DFT results

C₉H₂₀LiN₃O₂S [P1̄] / r2SCAN+rVV10 / m*_DOS (electrons) 13 mₑ / CB effective density of states at 300 K 1.2e+21 cm⁻³ / energy separation between the two lowest conduction bands 0.00 eV / hole effective mass mh* 14 mₑ / hole DOS mass mdh 8.1 mₑ / valence band effective density of states Nv at 300 K 5.7e+20 cm⁻³
C₁₂H₁₆N₂O₄S [C2] / r2SCAN+rVV10 / m*_DOS (electrons) 2.1 mₑ / CB effective density of states at 300 K 7.5e+19 cm⁻³ / energy separation between the two lowest conduction bands 0.15 eV / hole effective mass mh* 21 mₑ / hole DOS mass mdh 13 mₑ / valence band effective density of states Nv at 300 K 1.2e+21 cm⁻³
CaMo₃O(PO₄)₃ [P2₁/m] / r2SCAN+U / m*_DOS (electrons) 1.7 mₑ / CB effective density of states at 300 K 5.6e+19 cm⁻³ / energy separation to the next conduction band of the same spin 0.06 eV / opposite-spin CB edge relative to the overall CB minimum 0.80 eV / hole effective mass mh* 3.8 mₑ / hole DOS mass mdh 5.3 mₑ
Ca₂BiTaO₆ [R3̄] / r2SCAN / m*_DOS (electrons) 1.0 mₑ / CB effective density of states at 300 K 2.5e+19 cm⁻³ / energy separation between the two lowest conduction bands 0.88 eV / hole effective mass mh* 0.68 mₑ / hole DOS mass mdh 0.87 mₑ / valence band effective density of states Nv at 300 K 2e+19 cm⁻³
Tl₃CrSb₂Se₆ [C2/m] / r2SCAN+rVV10 / m*_DOS (electrons) 0.61 mₑ / CB effective density of states at 300 K 1.2e+19 cm⁻³ / energy separation to the next conduction band of the same spin 0.22 eV / opposite-spin CB edge relative to the overall CB minimum 0.24 eV / hole effective mass mh* 0.33 mₑ / hole DOS mass mdh 0.30 mₑ
CaMgSi [F4̄3m] / r2SCAN / m*_DOS (electrons) 0.96 mₑ / CB effective density of states at 300 K 2.4e+19 cm⁻³ / energy separation between the two lowest conduction bands 1.55 eV / hole effective mass mh* 1.3 mₑ / hole DOS mass mdh 8.3 mₑ / valence band effective density of states Nv at 300 K 6e+20 cm⁻³
BaYAgSe₃ [Cmcm] / r2SCAN+rVV10 / m*_DOS (electrons) 0.74 mₑ / CB effective density of states at 300 K 1.6e+19 cm⁻³ / energy separation between the two lowest conduction bands 0.31 eV / hole effective mass mh* 0.65 mₑ / hole DOS mass mdh 0.71 mₑ / valence band effective density of states Nv at 300 K 1.5e+19 cm⁻³
RbKBeH₄ [Cmcm] / r2SCAN / m*_DOS (electrons) 0.76 mₑ / CB effective density of states at 300 K 1.7e+19 cm⁻³ / energy separation between the two lowest conduction bands 0.12 eV / hole effective mass mh* 1.7 mₑ / hole DOS mass mdh 1.7 mₑ / valence band effective density of states Nv at 300 K 5.6e+19 cm⁻³